Simulation summary

Within transition-state theory on ωB97M-V//r2SCAN+rVV10 (no better than guessing on published processes), the initial uptake of bis(2,4-dimethylpentadienyl)ruthenium with no inhibitor on NH2/NH-terminated a-Si3N4 (4.3 and 4.3 nm⁻², respectively) versus OH-terminated a-SiO2 (4.1 nm⁻²) (gas-phase precursor at a pressure of 10 Pa) (remark: r2SCAN+rVV10 missed its lab check on sticking probabilities; first steps on ideal surfaces, not a film's selectivity; one patch of a glass that a learned potential made; the limits are for a further step that takes 1 s or no time; the slab has a lower form; this approach missed its lab check on selectivity; uptake on Si3N4 may be too high; uptake on SiO2 is rough) is found to have a log₁₀ of uptake rate on Si3N4 over SiO2 (lower limit, 150 °C) of -13.0 and an upper limit of log10 of the uptake rate on Si3N4 over that on SiO2 at 150 °C of -4.0.